DFT results

| formula | space group | system | functional | remark | result |
|---|---|---|---|---|---|
| Mg interstitial in a-SiOCN with 11% H | - | cell average, taking the minimum-energy configuration from each cell | HSE06 on r2SCAN geometries | not checked against measurements; the glass is a bond-switching model | transition level ε(0/2+) measured from the VBM 2.64 eV |
| trivalent Ge center back-bonded to two Ge atoms and one O atom near the Ge(001)/GeO<sub>2</sub> interface | - | 0.9 Å into the Ge from interface 1, total charge 0, reaction: Ge• + HF → Ge-F + H | r2SCAN+rVV10 | one path at one site in one model; an end point may not be fully relaxed; the path dips below its end; not checked against measurements | final-state energy, E<sub>FS</sub>, with the bare neutral dangling bond and HF in the gas phase as the energy zero 1.08 eV |
| the aqueous cleavage of the Si-O bond of Si(OH)2F-OSi(OH)3 (a cluster model of SiO2) by H3PO4 | - | no further explicit waters, etchant at 1 mol/L, associative path | ωB97M-V/SMD//B3LYP-D4 | this method missed its lab check | largest free energy barrier at 25 °C measured from the reactants or any preceding minimum 61.0 kJ mol⁻¹; log₁₀(k<sub>TST</sub>/s⁻¹) per bond (25 °C, [etchant] = 1 M) 2.1; log10 of the dilute-limit bimolecular TST rate constant per bond in M⁻¹ s⁻¹ at 25 °C 2.1 |
| Ge–Si scission in SiGe by F⁻(aq) with NH<sub>4</sub>⁺(aq) (cluster model: Ge(SiH<sub>3</sub>)<sub>2</sub>(OH)-SiH<sub>3</sub>) | - | reactants plus 3 explicit H2O, preformed etchant complex conc. 1 M, direct non-adduct route | ωB97M-V/SMD//B3LYP-D4 | this method missed its lab check; the change with temperature is unreliable; rough, as its top isn't a saddle; ωB97M-V's barriers for Ge and SiGe are far above those from measured etch rates | largest free energy barrier at 80 °C measured from the reactants or any preceding minimum 154.2 kJ mol⁻¹; log10(k<sub>Eyring</sub>/s⁻¹) per bond at 80 °C with 1 mol/L pre-associated etchant -9.9 |
| Hf | P63/mmc | Cr on Hf's site at the I2 stacking fault on (0001) | PBEsol on r2SCAN geometries | not checked against measurements | segregation energy at the site closest to the fault plane (negative = bound) -0.018 eV; E<sub>seg</sub> at the most stable site near the fault, negative for binding -0.112 eV |
| molybdenum | Im-3m, cubic | Ru-S pair (Ru on Mo's site and S on Mo's site), 108 atoms in the defect-free supercell | DFT (r2SCAN) | this method missed its lab check on indium's pairs in Cu and Ag | E<sub>b</sub> of the most stable configuration found (E<sub>b</sub> > 0 for attraction) 0.375 eV |
| α-cristobalite SiO2(101) with 4.9 single silanols per nm² | - | band of the symmetric C-H stretch of CH2 bonded to C and N (mixed with the symmetric C-H stretch of CH3 bonded to C; 2 modes per cell) at the reacting site after the step O-SiMe3* + SiH2(NEt2)2 → O-SiH2(NEt2)* + SiMe3(NEt2) (earlier: SiMe3(NMe2) binds at O-H and loses NMe2 as HNMe2), 1.6 nm² cell | r2SCAN+rVV10 | such values missed their lab check in r2SCAN+rVV10; the product may have lower forms | harmonic wave number of the lowest-energy mode in the band 2994 cm-1; ν̃_harm of the band's highest-wavenumber component 3025 cm-1 |
| aminated m-HfO<sub>2</sub>(001) holding bridging NH<sub>2</sub> and bridging OH at 3.8 and 3.8 per nm² respectively | - | recoil ejection of Hf(NH2) from the surface, outward-normal kick to the whole Hf(NH<sub>2</sub>) group incl. shared ligands, 5 Hf-O and 1 N-Hf bonds to the surface, Hf 2.15 Å below the highest atom, 1.06 nm² cell, 0 K | RPBE on r2SCAN geometries | not checked against measurements | frozen-fragment dissociation energy for loss of neutral Hf(NH<sub>2</sub>) 17.55 eV |
| carbon | Fd-3m, cubic | pair made of a substitutional S impurity and the C self-interstitial, charge +1, spin 1/2, about C1 symmetry, nucleus: C with 3 C at 1.43 to 1.53 Å and 1 S at 1.65 Å, 2.19 Å from the atom with the most spin | hybrid DFT (HSE06) | - | principal ¹³C hyperfine coupling constant of smallest magnitude 50.2 MHz; ¹³C hyperfine principal value A<sub>2</sub> (intermediate in magnitude) 51.0 MHz; largest-magnitude principal value of the ¹³C hyperfine tensor 65.3 MHz; core-polarization contribution to the ¹³C isotropic hyperfine coupling constant -3.52 MHz |
| aluminum nitride | - | pair made of the N self-interstitial and the N self-interstitial, charge +2, Cs symmetry, local vibrational mode: the highest of 4, shared by the defect's N and N | DFT (r2SCAN) | - | KE(N)/KE(mode) for one of the defect's two N atoms 0.53; fractional contribution to the mode's kinetic energy from the defect's other nitrogen atom 0.42; fractional contribution to the kinetic energy of the mode from one nitrogen atom located 1.34 Å from the defect nitrogen 0.04; angle between the c axis and the displacement of one of the two N atoms in the defect 14 ° |
| cubic BAs | F-43m | interstitial P, charge +1, no free-carrier scattering, 1e20 defects/cm³ | HSE06 (partly with r2SCAN force constants) + T-matrix and Boltzmann transport | the same calculation in r2SCAN missed its lab check on dopants that give free carriers; from a small supercell, whose images affect the defect strongly | lattice thermal conductivity at 300 K with defect scattering from force-constant changes only (defect mass neglected) 88.1 W/m-K |
| otherwise bare GaN(10-10) | - | reaction CH3* + H* → CH4(g) (recombinative desorption) at two bonded surface atoms (In-CH3 and N-H), lateral cell area of 1.32 nm² | transition-state theory on RPBE//r2SCAN+rVV10 | r2SCAN+rVV10 missed its lab check on barriers | common logarithm of the reaction rate constant over the barrier (s⁻¹) at T = 700 °C 0.0; common logarithm of the reaction rate constant over the barrier (s⁻¹) at T = 900 °C 2.2; common logarithm of the reaction rate constant over the barrier (s⁻¹) at T = 1100 °C 3.8 |